Calculated properties

According to optB86b-vdW, a bilayer of α-In2Se3-type In2Te3 (fourfold side down) sliding from AbBcA BcCaB to AbBcA CaAbC stacking (bottom-up stacking notation, uppercase anions) (remark: not checked against measurements; a layer's own planes slip at some shifts, so it may keep its form only by symmetry) has a lattice constant (fixed at the lone layer's) of 4.336 Å. According to harmonic transition-state theory on rev-vdW-DF2, the reaction CH3CH2I* → CH2CH2I* + H* on Mo(110) precovered with 8.9 Cl per nm² (1.12 nm² cell) (remark: this method missed its lab check on clean surfaces' barriers; the layer rearranges into a higher form than its reference, and a lower one may exist; the barrier may be too high, as the path starts above the reactants' lowest state) has a log10 of the backward rate constant in s⁻¹ (300 °C, per site at unit coverages) of 9.1. According to RPBE//rev-vdW-DF2, the surface reaction HCOOH_ads → HCOO_ads + H_ads on Ru(10$\bar{1}$5) with 8.9 × 10¹⁴ cm⁻² of preadsorbed CO (A = 1.35 nm²) (remark: the search may have missed a lower arrangement of the layer; any barrier to entering the layer is left out) has an energy of the transition state relative to the gas-phase reactant of 1.10 eV. At the DD-r2SCAN level, the P–P complex (P$_{Si}$–P$_{Si}$) in low quartz (silica) (spin-polarized, total moment 1 μB at charge state -1 and 0 μB at charge state -2, not the lowest-energy structure but a metastable one at charge state -2) (remark: one charge is never the lowest (negative U); it has rearranged away from the named sites) shows a mass-weighted displacement ΔQ between the charge states (-1/-2) of 9.38 amu^½ Å and a largest displacement of an atom between the charge states (-1/-2) of 1.00 Å. At the LAK on r2SCAN geometries level, MgZnO$_{2}$, Pmc2₁ phase, with 6.25% of Zn replaced by Ce (1.3 × 10^21 cm^-3) (ordered alloy, neutral dopants in a periodic supercell, undoped r2SCAN lattice parameters, without SOC) (remark: the same calculation in HSE06 missed its lab check) shows a calculated change in the band gap on doping (between the host-like band edges) of 0.085 eV. According to RPBE//rev-vdW-DF2, the reaction Si2H6* → SiH3SiH2* + H* on Si-terminated IrSi(011) (axes b < a < c) precovered with 2.5 CH2CHCH2 per nm² (A = 1.57 nm²) (remark: the saddle has no imaginary mode on a rigid slab; the saddle is mainly another motion than the bond's breaking; it binds differently on the clean surface) has an energy of the transition state less that on the clean surface, both relative to the gas of 0.09 eV. At the LDA level, Pca2₁ HfO$_{2}$ with 6.25% K on cation sites, compensated by vacancies on 4.69% of O sites (no applied stress, random alloy modelled by one Hf$_{30}$K$_{2}$O$_{61}$ SQS, single-domain, axis convention: 1 the longest axis, 3 parallel to P on the fluorite-referenced branch) (remark: not checked against measurements; the polar phase is strongly distorted) shows a piezoelectric constant d33 of -2.4 pm/V, a piezoelectric constant d31 of 0.3 pm/V, a piezoelectric constant d32 of -2.4 pm/V, a piezoelectric constant d15 of 0.7 pm/V, a piezoelectric constant d24 of 7.6 pm/V and a piezoelectric constant d33,f of a clamped film (along c) of -3.12 pm/V. At the PBEsol ΔSCF on HSE06 geometries level, an O atom (bonded to 1 Al at 1.75 Å and 1 Zr at 1.94 Å with an angle of 177°; 1.5 Å from the defect's centre; 0.4 Å into the amorphous Al2O3 from the interface) at an O vacancy (charge +2; 0.5 Å into the amorphous Al2O3 from the interface) in a stack of amorphous Al$_{2}$O$_{3}$ with an amorphous ZrO$_{2}$ overlayer (remark: atoms' shifts narrowly missed their lab check; one small model of the interface; includes a wider rearrangement of the stack; includes this model's interface dipole; not converged with the cell's size) shows a core-level O 1s binding-energy shift (relative to the mean line inside the amorphous ZrO2 without the defect) of 0.45 eV and an initial-state part of the O 1s shift (relative to the mean line inside the amorphous ZrO2 without the defect) of 0.13 eV. At the ωB97M-V/SMD//B3LYP-D4 with no outer waters level, the aqueous conversion of [VO(C6H5O2)2(H2O)2]⁺ (distorted octahedral, singlet, ligand bound by 2 phenolic O and 1 phenolic OH, protonated at coordinated phenolic O and phenolic O) to [VO(C6H5O2)2(H2O)3]⁺ (octahedral, singlet, ligand bound by 2 phenolic O, protonated at phenolic O ×2) (balanced by liquid water; ligand, in any protonation state: catecholate) (remark: not checked against measurements) shows a standard Gibbs energy change at 25 °C of 27.4 kJ/mol. At the PBEsol level, the band of the Si-H stretch of SiH bonded to three Si (one mode per cell) at the reacting site after the step BH3(g) → BH2* + H* (at neighbouring atoms of two dimers in one row (bare Si and bare Si)) on otherwise H-terminated Si(001)-2×1 (simulation cell of 2.4 nm²) (remark: the product may have lower forms) shows a harmonic wavenumber of 2121 cm-1. At the r2SCAN+rVV10 on rescaled rev-vdW-DF2 geometries level, outward migration of hydrogen at the Si/Ti-terminated (210) surface of TiSi (axes b < c < a, 1.0 H atoms/nm², from its most stable site 2.15 to 4.3 Å deep to that up to 2.15 Å deep) (remark: not checked against measurements) shows an overall barrier (without zero-point energy) of 0.67 eV. According to r2SCAN on HSE06 geometries, the vacancy–Hf complex (V$_{Al}$–Hf$_{Al}$) in theta-alumina (charge +1, spin 3/2, on the Al site with 4 O at a mean 1.77 Å and the Al site with 4 O at a mean 1.77 Å, about Cs symmetry, nucleus: Al with 6 O at 1.87 to 2.00 Å, 1.89 Å from the atom with the most spin, mean of 2 alike) (remark: the ground state is unsure) has a quadrupole coupling eQVzz/h of ²⁷Al of 3.13 MHz and a net spin on the atom (in its Voronoi cell) of -0.006 electrons. At the r2SCAN+rVV10 level, the Ti(0001)/w-Al$_{0.86}$Sc$_{0.14}$N(0001)/Ti(0001) junction in short circuit (8 cation planes thick, ordered alloy with zigzag chains of the rarer cation, hcp Ti strained to fit the film, single domain, at the interface that the polarization points toward) (remark: not checked against measurements; an interface reacted) shows an areal density of contacts from the film's N to the electrode's Ti of 1.6 per nm², a shortest length of contacts from the film's N to the electrode's Ti of 2.28 Å, a mean length of contacts from the film's N to the electrode's Ti of 2.28 Å, an areal density of contacts from the film's Al to the electrode's Ti of 26.3 per nm², a shortest length of contacts from the film's Al to the electrode's Ti of 2.64 Å and a mean length of contacts from the film's Al to the electrode's Ti of 3.02 Å. According to r2SCAN on r2SCAN+rVV10 geometries, a surface Ta atom (bonded to 10 Ta, and to Si of the adsorbate; level with the adsorbate-free surface's top heavy atom) beside the adsorbed product of the step SiH4 → SiH3* + H* on bare Ta(110) (coverage 0.81 per nm²) (remark: the product may have lower forms) has a Bader charge of Ta (ground state) of 0.09 e and a Bader charge of Ta (with the core hole, counting its charge) of -0.66 e. At the HSE06 level, a Zr dopant on a Ga site (Zr$_{Ga}$) in GaAlSb$_{2}$ (P$\bar{4}$m2) (ordered alloy) shows a distance from the Zr atom to its nearest neighbour, Sb (charge +1) of 2.78 Å and a displacement of the Zr atom from the lattice site (charge +1) of 0.06 Å. At the LAK on r2SCAN geometries level, MgZnO$_{2}$, Pmc2₁ phase, with 3.12% of O replaced by Cl (1.3 × 10^21 cm^-3) (ordered alloy, periodic array of neutral dopants, site beside 2 Mg and 2 Zn, at the undoped r2SCAN lattice, site symmetry m, no spin-orbit coupling) (remark: not checked against measurements; another form is close in energy, and other methods may prefer it) shows a number of free electrons per dopant of 1. At the ωB97M-V/SMD//B3LYP-D4 with 12 explicit outer waters and a learned potential's vibrations level, the aqueous conversion of [Y(C6H6O7)(H2O)5]⁺ (square antiprismatic, singlet, ligand bound by 1 alcohol OH and 2 carboxyl O, protonated at carboxyl O and coordinated alcohol O) to [Y(C6H6O7)(H2O)7]⁺ (capped square antiprismatic, singlet, ligand bound by 2 carboxyl O, protonated at alcohol O and carboxyl O) (balanced by liquid water; ligand, in any protonation state: citrate) (remark: not checked against measurements; unsure by about 10 kJ/mol) shows a standard Gibbs energy change at 25 °C of 44.0 kJ/mol. At the RPBE//r2SCAN+rVV10 level, initially clean rutile SnO$_{2}$(110) with 4.7 O atoms per nm² each replaced by 2 F atoms (cell area 1.29 nm²) (remark: sensitive to the slab's thickness) shows a shift of the vacuum level from the unmodified surface (against the potential deep in the slab) of 1.65 eV. According to DD-PBE0 on HSE06 geometries, the H–vacancy complex (H$_{i}$–V$_{Ga}$) in zinc-blende gallium phosphide (F$\bar{4}$3m) (charge q = 0, electron spin 1, symmetry ≈ C_3v) has a net spin on all the Ga atoms of 0.18 electrons, a net spin on all the H atoms of 0.04 electrons and a net spin on all the P atoms of 1.78 electrons. At the G0W0@ωB97X-D3(BJ)//ωB97X-D3(BJ) level, gaseous GaCl2(Me-amd) (name: dichloro(N,N'-dimethylacetamidinato)gallium) (remark: not checked against measurements) shows a binding energy of occupied level 26 (counted from the highest, with levels of like energy grouped) of 30.2 eV. At the LAK on r2SCAN geometries level, an In atom (neighbours O at 2.09, 2.13, 2.14, 2.21, 2.22 and 2.51 Å; nearest metal Zn at 2.89 Å; 5.32 Å from the defect) at an O vacancy holding one H (charge 0; as H on metal; the missing O was bonded to 2 In and 1 Ga; nearest metals Ga at 1.6 Å, In at 1.7 Å, Ga at 3.3 Å, In at 3.4 Å and Zn at 3.5 Å) in non-crystalline In–Ga–Zn oxide with [In]:[Ga]:[Zn] = 2:1:2 (remark: a learned potential made the glass; it may ionize in a larger cell; this form is never the stable one in HSE06) shows a net s spin on the atom (in its PAW sphere) of 0.003 electrons, a net p spin on the atom (in its PAW sphere) of 0.001 electrons and a net d spin on the atom (in its PAW sphere) of 0.000 electrons. At the HSE06 on r2SCAN geometries level, an O atom (bonded to 4 In; 1.92 Å from the defect) at an O vacancy (charge +2; the missing O was bonded to 3 In and 1 Zn; nearest metals In at 2.0 Å, Zn at 2.2 Å, In at 2.4 Å, In at 2.5 Å and In at 3.5 Å) in a-In-Zn-O (cation ratio In:Zn = 1:1) (remark: such values missed their lab check; a learned potential made the glass) shows a quadrupole coupling C_Q of ¹⁷O of -2.96 MHz. According to HISS, an interstitial N2 molecule in amorphous Ga-Zn oxide (Ga:Zn = 2:1) (mean over sites beside voids) (remark: a learned potential made the glass; not checked against measurements; a lower hop is often missed; one hop doesn't show how mobile it is) has a lowest single-hop barrier (charge 0, N2 moves to another place) of 1.44 eV. At the rev-vdW-DF2 level, a parallel bilayer of GaSe-type InS on ZrSe2 midway between AbC AbbA and AbC BccB stacking (stacking sequence read from the bottom up, capital letters denote anions, lattice-matched by strain) (remark: not checked against measurements; sensitive to the choice of valence shells) shows an energy relative to AbC AbbA stacking of 26.92 meV per unit cell and an interlayer spacing between the facing atomic planes of 3.117 Å. According to HSE06-D3//r2SCAN+rVV10, the MoOCl$_{4}$/monoclinic HfO$_{2}$($\bar{1}$11) adsorption system, bare surface (adsorbed as the whole molecule, 0.76 per square nanometre) (remark: not checked against measurements) has an adsorption energy (negative if bound) of -3.43 eV. According to r2SCAN-D4//rev-vdW-DF2, solid Rh(C8H13O3)3 (C8H13O3 has SMILES CC([O-])=CC(=O)OC(C)(C)C) (molecular crystal, P21/c symmetry, primitive-cell Z = 4, hypothetical structure with the Fe analogue as template) (remark: the same calculation in rev-vdW-DF2 missed its lab check on differences between like compounds) has a static sublimation energy (no vibrations) of 142.8 kJ/mol, a sublimation enthalpy at 298 K (estimated as the static energy minus 2RT) of 137.9 kJ/mol and a D4 dispersion part of the static sublimation energy of 106.5 kJ/mol. According to r²SCAN, interstitial H in amorphous In-Ga-Zn oxide (In:Ga:Zn = 1:1:2) (charge +1, as a hydroxyl whose O is bonded to Zn at 2.09 Å, In at 2.16 Å, In at 2.32 Å, with the next O 1.73 Å from H) (remark: a learned potential made the glass; this method's wavenumbers just missed their lab check) has a harmonic O-H stretch wavenumber of 3112 cm-1, a O-H bond length of 0.995 Å and a Bader charge of H of 0.61 e. At the optB88-vdW//rev-vdW-DF2 level, Si$_{3}$H$_{8}$(ads) → SiH$_{3}$SiHSiH$_{3}$(ads) + H(ads) on Ni-terminated δ-Ni$_{2}$Si(100) (axes b < a < c), Si-precovered at 13.4 nm⁻² (A = 1.05 nm²) (remark: not checked against measurements; the surface itself rearranges) shows a reaction energy (each species adsorbed separately) of -1.30 eV. According to r²SCAN, Mn diffusing by the vacancy mechanism in dimolybdenum carbide (Pbcn) (replacing molybdenum, paired with a molybdenum vacancy, with a < c < b) has a Bader charge of Mn (at the transition state) of 0.84 e, a magnetic moment of Mn (at the transition state) of 3.21 μB, a relaxation volume (at the transition state) of -3.7 Å³ and a shortest Mn-C distance (at the transition state) of 2.03 Å. According to r2SCAN with HSE06 band edges, Br on F's site in CaF2 (Fm-3m) (with the pure elements as reservoirs) (remark: not checked against measurements) has a formation energy with Fermi level in mid gap of 5.27 eV and a most stable charge with Fermi level in mid gap of 0.00 e. According to HSE06, a C-site vacancy paired with a vanadium dopant on a Si site in 4H-silicon carbide (4H polytype, charge -2, spin 1/2, on the hexagonal site of C and the quasi-cubic site of Si, about Cs symmetry, nucleus: C with 3 Si at 1.84 to 1.86 Å and 1 V at 2.26 Å, 2.26 Å from the atom with the most spin) has an isotropic ¹³C hyperfine coupling a of -18.6 MHz, an axial ¹³C hyperfine coupling b (A∥ = a + 2b) of 0.74 MHz, a net spin on the atom (in its Voronoi cell) of 0.002 electrons, a net s spin on the atom (in its PAW sphere) of -0.003 electrons and a net p spin on the atom (in its PAW sphere) of -0.009 electrons. At the HSE06 on r2SCAN geometries level, O on Sb's site at the Sb core of the 90° Shockley partial in GaSb (F-43m) (Burgers vector 1/6⟨112⟩, line along ⟨110⟩, glide plane (111), core structure: glide set, with the double-period reconstruction, one defect per 17.3 Å of line) (remark: not checked against measurements; includes the potential of a charged line, which depends on the cell; an electronic state is unsure) shows a transition level above the bulk valence band (-1/-2, at the core) of 0.55 eV.